At the GGA-PBE level, a 2D form of VWS2Se2 (remark: doubtful) shows a work function of 5.75 eV. At the GGA-PBE level, a sheet of AuGaSSe (remark: doubtful) shows a work function of 5.17 eV. According to GGA-PBE, a 2D form of MoZrS4 (on the lattice of HfZrS4) has a work function of 5.81 eV. At the DFT-LDA level, a 2D form of HfZrSn2Te8 shows a work function of 5.35 eV.